DFT results

At the transition-state theory on HSE06-D3(BJ)//r2SCAN+rVV10 level, the reaction PH3(g) → PH2* + H* (dissociative adsorption; PH2 goes to the Si rest atom and H to the Si adatom) at an adatom and the nearest rest atom (bare Si and bare Si) on clean Si(111)-2×2 with adatoms (1.54 nm² cell) (remark: r2SCAN+rVV10 missed its lab check on barriers; the path was followed in a higher electronic state; the surface has already gained unpaired spins) shows a log10 of the rate coefficient in s⁻¹ for crossing the barrier out of the adsorbed state at 400 °C of 10.2, a log10 of the rate coefficient in s⁻¹ for crossing the barrier out of the adsorbed state at 600 °C of 10.6, a log10 of the rate coefficient in s⁻¹ for crossing the barrier out of the adsorbed state at 800 °C of 10.8 and a log10 of the rate coefficient in s⁻¹ for crossing the barrier out of the adsorbed state at 1000 °C of 11.0.
At the transition-state theory on HSE06-D3(BJ)//r2SCAN+rVV10 level, the reaction Cl* + H* → HCl(g) (recombinative desorption) at two neighbouring top atoms (Ge-Cl and Ge-H) on otherwise H-terminated Si(111) (A = 1.15 nm² per surface cell) (remark: r2SCAN+rVV10 missed its lab check on barriers; a state with two lone dangling bonds may have a lower, spin-polarized form; the products lie above the transition state; the saddle may be that of another motion) shows a base-10 logarithm of the barrier-crossing rate constant in s⁻¹ at 400 °C of -2.1, a base-10 logarithm of the barrier-crossing rate constant in s⁻¹ at 600 °C of 1.7, a base-10 logarithm of the barrier-crossing rate constant in s⁻¹ at 800 °C of 4.1 and a base-10 logarithm of the barrier-crossing rate constant in s⁻¹ at 1000 °C of 5.8.
According to transition-state theory on ωB97M-V//r2SCAN+rVV10 with a CCSD(T) cluster correction, the reaction O-Mo(NMe2)3* → O-Mo(NMe2)(NMeCH2)* + HNMe2 (hydrogen transfer between ligands; following O-H* + Mo(NMe2)4 → O-Mo(NMe2)3* + HNMe2; the grafted Mo is bonded to one O of the surface) on α-cristobalite SiO2(101) with 4.9 Q3 silanols (single Si-OH) per nm² (A = 1.63 nm² per surface cell) (remark: not checked against measurements; a spin crossing wasn't calculated) has a base-10 logarithm of the barrier-crossing rate constant in s⁻¹ at 100 °C of -6.6, a base-10 logarithm of the barrier-crossing rate constant in s⁻¹ at 200 °C of -2.6, a base-10 logarithm of the barrier-crossing rate constant in s⁻¹ at 300 °C of 0.0 and a base-10 logarithm of the barrier-crossing rate constant in s⁻¹ at 400 °C of 1.8.
According to transition-state theory on r2SCAN+rVV10, the reaction Ge-H* + Sn(NMe2)4 → Ge-Sn(NMe2)3* + HNMe2 (ligand exchange on a hydrogen-ended surface) on Ge(100)-(2×1), with one H on each dimer atom (1.28 nm² cell) (remark: not checked against measurements) has a log10 of the rate coefficient in s⁻¹ for crossing the barrier out of the adsorbed state at 100 °C of 10.5, a log10 of the rate coefficient in s⁻¹ for crossing the barrier out of the adsorbed state at 200 °C of 11.0, a log10 of the rate coefficient in s⁻¹ for crossing the barrier out of the adsorbed state at 300 °C of 11.2 and a log10 of the rate coefficient in s⁻¹ for crossing the barrier out of the adsorbed state at 400 °C of 11.4.